Calculations on a Cd-for-Sn substitution in Y₃RhPd₂Sn₃ (P31m, #157) (site fraction 1/9) with PBEsol yield a density of states within about 0.4 eV of the Fermi energy of 0.473 states/eV per atom.
With PBEsol, we obtain for neutral antisite Nb on the Zr sublattice in ZrNb₂N₃ (P6̄m2, #187) (pure-element reservoirs, 48-atom supercell) a defect formation energy of 1.1 eV.
Calculations on TiCo₂P₂ (P3̄m1, #164) with PET-OMat-S (machine-learned potential) yield a lowest q = 0 optical phonon frequency ν_opt (minus sign if imaginary) of 169.4 cm⁻¹.
With SevenNet-l3i5 (machine-learned potential), we obtain for Co4Pd (R-3m) a cell volume per atom of 12 A^3/atom.
Calculations on the (100) surface of Cd2Hg2ZnTe5 (I-4m2) (4.5 Å film) with HSE06 yield a theoretical energy band gap of 2.2 eV.
With HSE12, we obtain for CuIn₂AsS₂ (100) (I4̄m2, #119) (4.1 Å thin film) an ionization energy of 5.9 eV.
Calculations on CdGeO₃ (C2/c, #15) with HSE06 yield a theoretical min. direct gap of 3.471 eV.
With vdW-DF-cx, we obtain for CsCl-type CaPd (110) (Pm3̄m, #221) (14.7 Å thin film) a density of states within about 0.2 eV of the Fermi energy of 0.395 states/eV per atom.
With HSE06, we obtain for CaPdGe (P2₁/c, #14) (remark: doubtful: it includes the strain energy of another functional's geometry) an E_form of -0.9 eV/atom.
With PBEsol, we obtain for Ta₂NbAsP₂ (Amm2, #38) (remark: without LO-TO splitting) an ω_max(Γ) of 375 cm⁻¹.
With HSE06, we obtain for MgTiAuAg (F-43m) (remark: doubtful: it includes the strain energy of another functional's geometry) an E_form of -0.2 eV/atom.
Calculations on neutral antisite Ni on the Ta sublattice in TaNiSi (Pnma, #62) (pure-element reservoirs, 24-atom supercell) with r2SCAN yield a defect formation energy of 1.6 eV.
In the lab, undoped TiO2 (phase not stated) shows a band gap of 3.0 eV (298 K). Calculations on an As-for-Ti substitution in baddeleyite TiO₂ (dopant: As, 25%) with HSE06 yield a theoretical largest energy gap near the Fermi level of 2.397 eV and a theoretical HOMO-LUMO energy gap ΔEHL of 0.000 eV.
With HSE12s, we obtain for YB₄ (101) (P4/mbm, #127) (3.5 Å thin film) a density of states within about 0.2 eV of the Fermi energy of 0.328 states/eV per atom.
Calculations on Pd₄Cu (I4/mmm, #139) with r2SCAN yield a cell parameter a of 2.735 Å, a lattice parameter c of 19.07 Å, a theoretical density of 11.39 g cm⁻³, an average distance from each atom to its closest neighbor of 2.662 Å and a closest atom–atom distance of 2.613 Å.
With HSEsol, we obtain for a (010)-cut slab of BaZnP (film thickness ~12 Å, plane indexed on the ordered lattice, Cu replacing the outermost Zn atoms) an EA of 2.1 eV.
With PBEsol, we obtain for neutral antisite La on the Zr sublattice in LaZr₂CrN₄ (P2₁/m, #11) (32-atom host supercell) a density of states within about 0.4 eV of the Fermi energy of 0.486 states/eV per atom, a spin polarization near EF of -0.04 % and a total magnetization of the cell of 0.525 μB.
Calculations on Au₅Ga₂SnPb (Cm, #8) with optPBE-vdW yield a cell volume per atom of 22 A^3/atom.
With PBEsol, we obtain for YSc₂Te₄ (C2/m, #12) a cell volume per atom of 29 A^3/atom.
Calculations on Heusler ZrNi₂Ga (Fm3̄m, #225) with LDA (VWN) yield a density of states within about 0.2 eV of the Fermi energy of 0.793 states/eV per atom and an average Fermi velocity of 3.281 10⁵ m/s.
Calculations on Mo₃Ir₂Cu₃ (R32, #155) with r2SCAN yield a cell parameter a of 7.119 Å and a lattice parameter c of 7.653 Å.
With PBEsol, we obtain for Ta₅Bi (P2/m, #10) a density of states within about 0.4 eV of the Fermi energy of 0.718 states/eV per atom.
Calculations on the (10-10) surface of VNi3 (P63/mmc) (8.5 Å film) with r2SCAN yield a surface formation energy of 2.6 J m-2.
With r²SCAN+SOC, we obtain for the (10-10) surface of YScN2 (R-3m) (5.7 Å film) a work function φ of 3.4 eV.
Calculations on HfTa₂TiO₈ (Cm, #8) with HSE06 (remark: doubtful: the average over energy may be far from the value at the Fermi level itself, and can even change the other way) yield a density of states within about 0.4 eV of the Fermi energy of 0.115 states/eV per atom.
Calculations on a neutral H interstitial in Sb4O5Br2 (P21/c) (44-atom cell, from the pure elements) with LDA (remark: doubtful: it includes the strain energy of another functional's geometry) yield a defect formation energy of 0.5 eV.
With MACE-MPA-0 (machine-learned potential), we obtain for the (010) surface of V5Ni (Cmmm) (6.0 Å film) a surface formation energy of 2.8 J m-2.
With BLYP, we obtain for K2AgAuZrTe4 (C222) an electron effective mass of 0.35 m0.
With BEEF-vdW, we obtain for Sc₅HfN₆ (010) (C2/m, #12) (14.2 Å thin film) a density of states within about 0.2 eV of the Fermi energy of 0.189 states/eV per atom.
Calculations on Mn₃B₂ (101) (P4/mbm, #127) (5.1 Å thin film) with PBEsol yield a surface formation energy of 3.5 J m-2.
Calculations on Hg substituting for Sb (3-fold site) in orthorhombic Sb2Se3 (Pnma) (1 in 16) with r²SCAN+D3(BJ) yield a cell parameter a of 12.21 Å, a b of 4.003 Å, a lattice parameter c of 11.28 Å, a mean dopant-site bond length (CN = 3) of 2.694 Å and a per-atom volume change ΔV/V0 of -0.172 %.
Calculations on Cu substituting for Ni in RhNiP (P4/nmm) (1 in 8) with AM05 (remark: doubtful: it includes the strain energy of another functional's geometry) yield an energy of substitution of 1.2 eV.